First-principles data

Within r2SCAN with HSE06 band edges, antisite vanadium on the Sc sublattice in ScVO$_2$(SeO$_3$)$_2$ [P2$_1$/c, monoclinic] is found to have a double donor level (2+/1+) above E$_v$ of 0.94 eV, a double donor level (2+/1+) below E$_c$ of 3.02 eV, a donor level (1+/0) above E$_v$ of 1.83 eV, a donor level (1+/0) below E$_c$ of 2.12 eV, an acceptor level (0/1−) above E$_v$ of 3.07 eV and an acceptor level (0/1−) below E$_c$ of 0.88 eV.